Simulation summary

formula  method  remark  formation energy when neutral (Zr-rich, with F from F2 gas) [eV]  formation energy when neutral (S-rich, with F from F2 gas) [eV]
substitutional defect F_S in an unsupported 1T-ZrS2 sheet one monolayer thick  rev-vdW-DF2  depends on the cell's size; a lower bound, as the guest's own compounds aren't counted; not checked against measurements  -4.71  -2.36